Computed values

- Ta5W4Mo (space group P4/mmm): PET-MAD-S 1.6 (machine-learned potential) (remark: without LO-TO splitting) highest Γ-point phonon frequency 210 cm^-1
- CrWN2 (space group #8), -2.25% (001) biaxial strain, out-of-plane dimension fixed: DFT-r2SCAN net magnetization 0.00 μB per atom
- ordered Ga0.8Al0.2As (space group #82): DFT (LDA) lowest zone-center optical phonon frequency (negative if imaginary) 90.25 cm^-1
- RuPd4CoSi3 (space group #38): DFT-HSE06 V/N 13.3 Å3/atom
- SrPb2Te3 (space group #71): DFT-PBEsol compression modulus 41 GPa
- Cd3ZnSSe3 (space group #156), uniaxial [1-100] strain of +0.75%: DFT-PBEsol V/N 25.9 Å3/atom
- Au4Si (space group #87): DFT-r2SCAN enthalpy of formation 0.15 eV per atom
- Ba3SiI2 (space group #71): r²SCAN+D3(BJ) electronic density of states near the Fermi level (within about 0.2 eV) 0.146 states/eV per atom
- ordered Mg0.75Cd0.25S (space group #215): evGW0@PBEsol calculated smallest direct gap 4.267 eV, median ħω of optical transitions 8.369 eV
- Ta3Ir2 (space group #123): DFT-r2SCAN electronic density of states near the Fermi level (within about 0.2 eV) 0.804 states/eV per atom
- 2H-niobium(IV) sulfide (space group #194), uniaxial [1-100] strain of -0.75%: DFT (LDA) electronic density of states near the Fermi level (within about 0.2 eV) 0.852 states/eV per atom, strain energy per atom 0.456 meV/atom, uniaxial tensile stress (negative in compression) -1.327 GPa
- CaOF (space group C2/m): SevenNet-0 (machine-learned potential) enthalpy of formation -2.91 eV per atom
- Y2MnPd4As3 (space group #115): DFT-HSE06 electronic density of states near the Fermi level (within about 0.2 eV) 0.307 states/eV per atom, spin polarization P close to the Fermi level 7.21 %, largest local magnetic moment (spin contribution) 4.397 μ_B
- BiVF6 (space group #148): LDA+U calculated electronic band gap 2.51 eV
- CaB4O7 (calcium tetraborate) (space group #63), +1.2% equibiaxial strain in (001): DFT-r2SCAN d_max from B to its first coordination shell 1.668 Å, ε_⊥ (normal to the (001) plane) -0.713 %
- Ba3V2O8 (space group R-3m), +1% biaxial strain in the (0001) plane: DFT-HSE06 calculated smallest direct gap 5.594 eV, strain energy per atom 1.023 meV/atom, average in-plane stress (tensile positive) 1.185 GPa; vs expt.: unstrained Ba3V2O8 (rhombohedral, R-3m): optical gap 4.0 eV (fundamental absorption boundary, optical absorption)